DFT results

When a Ga atom (neighbours O at 1.78, 1.83 and 1.88 Å; H at 2.08 Å; nearest metal In at 2.72 Å; 2.08 Å from the defect) at an O vacancy holding one H (charge 0; as H on metal; the missing O was bonded to 2 In and 1 Ga; nearest metals In at 2.0 Å, In at 2.1 Å, Ga at 2.2 Å, Ga at 3.4 Å and In at 3.5 Å) in amorphous InGaZnO4 (cooled at 270 K/ps) is calculated with r²SCAN (remark: a learned potential made the glass; the structure isn't a minimum in HSE06; this form is never the stable one in HSE06), the l = 0 component of the spin population in the atom's PAW augmentation sphere is 0.025 electrons, the p contribution to the atom's net spin in its projector augmented-wave (PAW) sphere is 0.043 electrons and the d-projected spin population within the atomic PAW sphere is 0.016 electrons.